We ran r2SCAN+rVV10 on MeNH2 adsorbed on bare Rh(111) (1.01 intact molecules per nm²) and found that its d_min(N_ads-Rh_surf) is 2.13 Å, its largest change in C–N bond distance upon adsorption is 0.014 Å, its largest change in N–H bond distance upon adsorption is 0.005 Å and its largest change in C–H bond distance upon adsorption is -0.004 Å.